First-principles data

Calculations on cubic perovskite AlBiO₃ (Pm3̄m, no. 221) with r²SCAN yield an E_f of -2.19 eV/atom.
With MACE-MPA-0+D3(BJ) (machine-learned potential), we obtain for Ba₂ZrPbO₆ (barium zirconium lead oxide) (P4/mmm, no. 123) an E_f of -2.70 eV/atom.
With AM05, we obtain for Sc₂GeHfO₇ (Cm, no. 8) an E_f of -2.96 eV/atom.
With rev-vdW-DF2, we obtain for GeSn₂C₃ (P3m1, no. 156) an E_f of 0.84 eV/atom.
Calculations on In₂GaP₃ (indium gallium phosphide) (Imm2, no. 44) with LDA (remark: doubtful: it includes the strain energy of another functional's geometry) yield an E_f of -0.25 eV/atom.
With vdW-DF-cx, we obtain for MgCd₂S₂Se (P3m1, no. 156) an E_f of -0.91 eV/atom.
With revTPSS, we obtain for Sc3InGaN5 (R3m) (remark: doubtful: it includes the strain energy of another functional's geometry) an E_f of -1.15 eV/atom.
With MACE-MPA-0 (machine-learned potential), we obtain for PbGeCO (P3m1, no. 156) (remark: doubtful: it includes the strain energy of another functional's geometry) an E_f of -0.13 eV/atom.